densified glassy SiO2, one Cl2 molecule, at one cell's bottleneck, in a ring of 9 Si and 9 O atoms, centred 1.83 Å from the nearest atom of the undisturbed glass, closest contact Cl to O 2.48 Å by r2SCAN+rVV10 (remark: not checked against measurements; the glass is a bond-switching model; for the intact gas, which may also react with the glass) -> permeation activation energy E_P (maximum along the most favorable pathway through the glass, measured from the free gas) 3.80 eV, migration barrier from the lowest-energy site to the highest saddle point on the most favorable path through the glass 2.94 eV, zero-point energy (ZPE) correction to the energy barrier for permeation 0.06 eV